Calculated properties

crystal & system & theory & remark & result \\
\hline
amorphous In-Ga-Zn oxide (In:Ga:Zn = 2:3:1) & Ga atom (bonded to 4 O; 3.38 Å from the defect) at an O vacancy holding two H (charge 0; as two H on metals; the missing O was bonded to 2 In, 1 Ga and 1 Zn; nearest metals In at 1.8 Å, Ga at 2.1 Å, Zn at 2.4 Å, In at 2.4 Å and In at 3.4 Å) & r2SCAN meta-GGA & such values missed their lab check; a learned potential made the glass & C_Q(⁷¹Ga) 12.9 MHz; EFG tensor asymmetry 0.31 \\
InGaZnO4 quenched into the amorphous state at 3 K ps⁻¹ & Ga atom (bonded to 5 O and 1 H; to 4 O without the defect; 2.14 Å from the defect) at interstitial H (charge -1; as H on metal; nearest metals In at 1.8 Å, Ga at 2.1 Å, Ga at 2.6 Å, Ga at 2.8 Å and Ga at 2.8 Å) & HSE06 on r2SCAN geometries & such values missed their lab check; a learned potential made the glass; usually not the lowest form at this charge; includes a lasting rearrangement of the glass & C_Q(⁷¹Ga) 14.7 MHz \\
amorphous In-Ga-Zn oxide (In:Ga:Zn = 1:1:2) & Ga atom (bonded to 4 O; 3.00 Å from the defect) at interstitial H (charge -1; as a hydroxyl; nearest metals Zn at 2.4 Å, Ga at 2.6 Å, Ga at 2.7 Å, Zn at 3.0 Å and Ga at 3.0 Å) & r2SCAN meta-GGA & such values missed their lab check; a learned potential made the glass; metals trap two of the electrons, and in HSE06 such forms are almost never as stable as charge +1 & C_Q(⁷¹Ga) -28.5 MHz; EFG tensor asymmetry 0.76 \\
amorphous Ga-Zn oxide (Ga:Zn = 2:1) & Ga atom (bonded to 4 O; 3.02 Å from the defect) at an O vacancy (charge +2; the missing O was bonded to 2 Ga and 1 Zn; nearest metals Zn at 2.6 Å, Ga at 2.9 Å, Ga at 3.0 Å, Ga at 3.1 Å and Ga at 3.2 Å) & HSE06 on r2SCAN geometries & such values missed their lab check; a learned potential made the glass & C_Q(⁷¹Ga) 23.4 MHz \\
amorphous 2:2:1 indium-gallium-zinc oxide & Ga atom (bonded to 4 O; 2.80 Å from the defect) at interstitial H (charge -1; as a hydroxyl; nearest metals In at 2.6 Å, In at 2.6 Å, In at 2.7 Å, Ga at 2.8 Å and In at 2.8 Å) & r2SCAN meta-GGA & such values missed their lab check; a learned potential made the glass; it may ionize in a larger cell; metals trap two of the electrons, and in HSE06 such forms are almost never as stable as charge +1 & C_Q(⁷¹Ga) -14.2 MHz; EFG tensor asymmetry 0.66 \\
amorphous 5:1:6 indium-gallium-zinc oxide & Ga atom (neighbours O at 1.85, 1.86 and 1.87 Å; H at 1.63 Å; nearest metal In at 3.02 Å; 1.63 Å from the defect) at an O vacancy holding one H (charge +1; as H on metal; the missing O was bonded to 1 In, 1 Ga and 1 Zn; nearest metals Zn at 1.8 Å, Ga at 2.0 Å, In at 2.7 Å, Zn at 3.3 Å and Zn at 3.4 Å) & LAK on r2SCAN geometries & such values missed their lab check; a learned potential made the glass & C_Q(⁷¹Ga) -13.4 MHz; EFG tensor asymmetry 0.64 \\
amorphous In-Ga mixed oxide with a molar In-to-Ga ratio of 1:5 & Ga atom (bonded to 5 O; 2.27 Å from the defect) at interstitial H (charge +1; as a hydroxyl; nearest metals Ga at 2.3 Å, Ga at 2.4 Å, Ga at 2.5 Å, In at 3.1 Å and In at 3.2 Å) & r2SCAN meta-GGA & such values missed their lab check; a learned potential made the glass & C_Q(⁷¹Ga) -27.3 MHz; EFG tensor asymmetry 0.18 \\
amorphous 3:1:1 indium-gallium-zinc oxide & Ga atom (bonded to 4 O; 2.93 Å from the defect) at interstitial H (charge -1; as H on metal; nearest metals In at 1.8 Å, In at 2.2 Å, Ga at 2.9 Å, In at 3.0 Å and Zn at 3.7 Å) & HSE06 on r2SCAN geometries & such values missed their lab check; a learned potential made the glass; usually not the lowest form at this charge; includes a lasting rearrangement of the glass & C_Q(⁷¹Ga) -25.2 MHz \\
amorphous 4:2:3 indium-gallium-zinc oxide & Ga atom (bonded to 4 O; 2.83 Å from the defect) at interstitial H (charge -1; as H on metal; nearest metals Ga at 1.8 Å, In at 1.8 Å, Zn at 2.5 Å, In at 2.8 Å and Ga at 2.8 Å) & LAK on r2SCAN geometries & such values missed their lab check; a learned potential made the glass; usually not the lowest form at this charge & C_Q(⁷¹Ga) 14.5 MHz \\
amorphous Ga-Zn mixed oxide with a molar Ga-to-Zn ratio of 1:5 & Ga atom (bonded to 4 O at 1.83 to 1.90 Å), sample 1, generated by quenching, no defect introduced & r2SCAN with semicore states & such values missed their lab check; a learned potential made the glass & C_Q(⁷¹Ga) 24.7 MHz \\
amorphous 2:1:1 indium-gallium-zinc oxide & Ga atom (bonded to 4 O; 3.05 Å from the defect) at interstitial H (charge +1; as a hydroxyl; nearest metals In at 2.6 Å, In at 2.8 Å, In at 2.8 Å, In at 3.0 Å and Ga at 3.1 Å) & LAK on r2SCAN geometries & such values missed their lab check; a learned potential made the glass; the sign means little, as η is near 1 & C_Q(⁷¹Ga) 22.8 MHz \\
Ga2O3 with an amorphous structure & Ga atom (bonded to 5 O; 3.81 Å from the defect) at interstitial H (charge -1; as H on metal; nearest metals Ga at 1.6 Å, Ga at 2.3 Å, Ga at 2.6 Å, Ga at 2.7 Å and Ga at 3.1 Å) & r2SCAN meta-GGA & such values missed their lab check; a learned potential made the glass; usually not the lowest form at this charge; includes a lasting rearrangement of the glass & C_Q(⁷¹Ga) -18.4 MHz; EFG tensor asymmetry 0.41 \\
amorphous 1:2:1 indium-gallium-zinc oxide & Ga atom (bonded to 4 O; 2.86 Å from the defect) at interstitial H (charge -1; as a hydroxyl; nearest metals Ga at 2.3 Å, In at 2.5 Å, Ga at 2.6 Å, In at 2.8 Å and Ga at 2.9 Å) & HSE06 on r2SCAN geometries & such values missed their lab check; a learned potential made the glass; it may ionize in a larger cell; metals trap two of the electrons, and in HSE06 such forms are almost never as stable as charge +1; includes a lasting rearrangement of the glass & C_Q(⁷¹Ga) 18.8 MHz \\
amorphous In-Ga mixed oxide with a molar In-to-Ga ratio of 2:1 & Ga atom (bonded to 4 O; to 5 O without the defect; 2.36 Å from the defect) at an O vacancy (charge +2; the missing O was bonded to 1 In and 2 Ga; nearest metals Ga at 2.3 Å, Ga at 2.4 Å, In at 2.4 Å, Ga at 3.1 Å and Ga at 3.1 Å) & r2SCAN meta-GGA & such values missed their lab check; a learned potential made the glass; the structure isn't a minimum in HSE06; includes a lasting rearrangement of the glass & C_Q(⁷¹Ga) 42.6 MHz; EFG tensor asymmetry 0.40 \\
amorphous 1:4:1 indium-gallium-zinc oxide & Ga atom (bonded to 4 O; 2.55 Å from the defect) at interstitial H (charge -1; as a hydroxyl; nearest metals Ga at 2.4 Å, In at 2.4 Å, Ga at 2.6 Å, Ga at 2.7 Å and Ga at 3.3 Å) & r2SCAN meta-GGA & such values missed their lab check; a learned potential made the glass; metals trap two of the electrons, and in HSE06 such forms are almost never as stable as charge +1; includes a lasting rearrangement of the glass & C_Q(⁷¹Ga) -20.7 MHz; EFG tensor asymmetry 0.61 \\
amorphous In-Ga mixed oxide with a molar In-to-Ga ratio of 1:1 & Ga atom (bonded to 5 O; 3.61 Å from the defect) at interstitial H (charge -1; as H on metal; nearest metals Ga at 1.7 Å, In at 2.0 Å, Ga at 3.3 Å, In at 3.3 Å and In at 3.4 Å) & r2SCAN meta-GGA & such values missed their lab check; a learned potential made the glass; usually not the lowest form at this charge & C_Q(⁷¹Ga) 20.9 MHz; EFG tensor asymmetry 0.71 \\
amorphous 3:1:2 indium-gallium-zinc oxide & Ga atom (bonded to 4 O at 1.81 to 1.88 Å) (the higher in coupling of 2 such), sample 4, generated by quenching, no defect introduced & LAK on r2SCAN geometries & such values missed their lab check; a learned potential made the glass & C_Q(⁷¹Ga) 18.5 MHz \\
amorphous 2:1:2 indium-gallium-zinc oxide & Ga atom (bonded to 5 O; 3.55 Å from the defect) at an O vacancy holding one H (charge +1; as H on metal; the missing O was bonded to 1 In, 1 Ga and 1 Zn; nearest metals Ga at 1.8 Å, Zn at 1.9 Å, In at 2.2 Å, In at 3.5 Å and Ga at 3.5 Å) & r2SCAN meta-GGA & such values missed their lab check; a learned potential made the glass & C_Q(⁷¹Ga) 15.9 MHz; EFG tensor asymmetry 0.34 \\
amorphous Ga-Zn oxide (Ga:Zn = 5:1) & Ga atom (bonded to 5 O; 3.96 Å from the defect) at an O vacancy holding one H (charge +1; as H on metal; the missing O was bonded to 2 Ga and 1 Zn; nearest metals Ga at 1.9 Å, Ga at 2.0 Å, Ga at 3.2 Å, Ga at 3.3 Å and Zn at 3.5 Å) & LAK on r2SCAN geometries & such values missed their lab check; a learned potential made the glass & C_Q(⁷¹Ga) -10.7 MHz \\
amorphous In-Ga mixed oxide with a molar In-to-Ga ratio of 1:2 & Ga atom (neighbours O at 1.83, 1.87 and 1.88 Å; H at 1.59 Å; nearest metal In at 2.86 Å; 1.59 Å from the defect) at an O vacancy holding two H (charge +2; as one H on metal and a hydroxyl; the missing O was bonded to 1 In and 2 Ga; nearest metals Ga at 1.8 Å, In at 2.1 Å, Ga at 2.2 Å, In at 3.3 Å and Ga at 3.6 Å) & LAK on r2SCAN geometries & such values missed their lab check; a learned potential made the glass; the structure isn't a minimum in HSE06 & C_Q(⁷¹Ga) -19.6 MHz; EFG tensor asymmetry 0.43 \\
amorphous 1:1:4 indium-gallium-zinc oxide & Ga atom (bonded to 4 O; 3.11 Å from the defect) at interstitial H (charge -1; as H on metal; nearest metals Ga at 1.5 Å, Ga at 2.3 Å, Zn at 2.5 Å, Zn at 3.0 Å and Ga at 3.1 Å) & HSE06 on r2SCAN geometries & such values missed their lab check; a learned potential made the glass; usually not the lowest form at this charge; the sign means little, as η is near 1 & C_Q(⁷¹Ga) -7.1 MHz \\
amorphous 1:3:6 indium-gallium-zinc oxide & Ga atom (bonded to 4 O at 1.84 to 1.91 Å) (the lower in coupling of 2 such), sample 3, generated by quenching, no defect introduced & HSE06 on r2SCAN geometries & such values missed their lab check; a learned potential made the glass & C_Q(⁷¹Ga) -5.4 MHz \\
amorphous 5:1:3 indium-gallium-zinc oxide & Ga atom (bonded to 4 O; 3.19 Å from the defect) at an O vacancy (charge +2; the missing O was bonded to 1 In, 1 Ga and 2 Zn; nearest metals Zn at 2.0 Å, Zn at 2.3 Å, In at 2.6 Å, Ga at 2.9 Å and Ga at 3.2 Å) & HSE06 on r2SCAN geometries & such values missed their lab check; a learned potential made the glass; includes a lasting rearrangement of the glass & C_Q(⁷¹Ga) 10.3 MHz \\
amorphous 3:2:1 indium-gallium-zinc oxide & Ga atom (bonded to 4 O at 1.81 to 1.91 Å), sample 1, generated by quenching, no defect introduced & r2SCAN meta-GGA & such values missed their lab check; a learned potential made the glass & C_Q(⁷¹Ga) 18.0 MHz; EFG tensor asymmetry 0.40 \\
amorphous 1:3:2 indium-gallium-zinc oxide & Ga atom (bonded to 4 O; 3.87 Å from the defect) at an O vacancy (charge +2; the missing O was bonded to 1 In, 1 Ga and 1 Zn; nearest metals In at 2.2 Å, Ga at 2.5 Å, Zn at 2.7 Å, Zn at 3.0 Å and Ga at 3.8 Å) & r2SCAN meta-GGA & such values missed their lab check; a learned potential made the glass; includes a lasting rearrangement of the glass & C_Q(⁷¹Ga) -18.2 MHz; EFG tensor asymmetry 0.38 \\